{"compound": "SiH2CH3 adsorbed on the Si-terminated (10-11) surface of hexagonal MoSi2", "method": "optB88-vdW//rev-vdW-DF2", "remark": "the same calculation in rev-vdW-DF2 missed its lab check; some starts fell apart, so it may be short-lived", "energy of formation from CH4(g), SiH4(g) and H2(g) [eV]": -0.59}
{"compound": "5-atom Ta cluster on the bare, p(2×2)-reconstructed Si(100) surface with buckled dimers", "system": "lowest-energy structure found, unreacted with the surface", "method": "r²SCAN+rVV10", "remark": "this method missed its lab check; an atom lies within the surface; a larger cell may hold a lower, longer shape; rests on an intact structure that is metastable against reacting with the surface", "per-atom energy with the bulk metal as zero [eV]": 1.14, "average binding energy per atom of the supported cluster, free-atom reference (positive = bound) [eV]": 7.17, "binding energy relative to separate adsorbed clusters of 3 and 2 atoms (positive if bound) [eV]": 1.60}